At the ωB97M-V/C-PCM//B3LYP-D4 with no outer waters and a literature proton hydration energy level, the aqueous half-reaction [Co(OH)4(H2O)2]⁻ + e⁻ ⇌ [Co(OH)4]²⁻ + 2 H2O (remark: the same calculation in ωB97M-V/SMD missed its lab check) shows an E° vs SHE of 0.57 V.
According to LC-ωPBE-D3(BJ)/SMD//B3LYP-D4 with no outer waters and a literature proton hydration energy, the aqueous half-reaction [SnCl3(OH)(H2O)2] + 2 e⁻ ⇌ [SnCl3(OH)]²⁻ + 2 H2O (remark: the same calculation in ωB97M-V/SMD missed its lab check; the method's mean absolute error on like measurements is 0.44 V) has an E° vs SHE of -0.18 V.
At the LC-ωPBE-D3(BJ)/SMD//B3LYP-D4 with no outer waters and a literature proton hydration energy level, the aqueous half-reaction [Cu(OH)4]⁻ + e⁻ ⇌ [Cu(OH)4]²⁻ (remark: the same calculation in ωB97M-V/SMD missed its lab check; the method's mean absolute error on like measurements is 0.44 V) shows an E° vs SHE of 0.49 V.
According to LC-ωPBE-D3(BJ)/SMD//B3LYP-D4 with no outer waters and a literature proton hydration energy, the aqueous half-reaction [MoF2(OH)2(H2O)2] + e⁻ ⇌ [MoF2(OH)2(H2O)2]⁻ (remark: the same calculation in ωB97M-V/SMD missed its lab check; the method's mean absolute error on like measurements is 0.44 V) has an E° vs SHE of -0.79 V.
According to ωB97M-V/C-PCM//B3LYP-D4 with no outer waters, the aqueous half-reaction [MoOF(OH)3]⁻ + H2O + H⁺ + e⁻ ⇌ [MoF(OH)4(H2O)]⁻ (remark: the same calculation in ωB97M-V/SMD missed its lab check) has an E° vs SHE of -0.67 V.
At the PBE0-D3(BJ)/SMD//B3LYP-D4 with no outer waters and a literature proton hydration energy level, the aqueous half-reaction [NiF3(H2O)3] + e⁻ ⇌ [NiF3(H2O)3]⁻ (remark: the same calculation in ωB97M-V/SMD missed its lab check; the method's mean absolute error on like measurements is 0.38 V) shows an E° vs SHE of 1.77 V.
At the ωB97M-V/SMD//B3LYP-D4 with 12 explicit outer waters level, the aqueous half-reaction [Sn(HPO4)(OH)4(H2O)]²⁻ + 2 H⁺ + 2 e⁻ ⇌ [Sn(HPO4)(OH)2]²⁻ + 3 H2O (ligand, in any protonation state: phosphate) (remark: the method's mean absolute error on like measurements is 0.19 V) shows an E° vs SHE of 0.08 V.
According to ωB97M-V/C-PCM//B3LYP-D4 with no outer waters and a literature proton hydration energy, the aqueous half-reaction [Fe(NH3)6]³⁺ + e⁻ ⇌ [Fe(NH3)6]²⁺ (remark: the same calculation in ωB97M-V/SMD missed its lab check) has an E° vs SHE of 1.24 V.